Calculated properties

Within PBE+U, Li2TaAsO6 [R-3] is found to have a harmonic average of the effective mass of holes over crystal directions of 2.253 mₑ.

InGaN2 [R-3m] was studied in TPSS (remark: doubtful), where its harmonic average of the effective mass of holes over crystal directions equals 0.609 mₑ.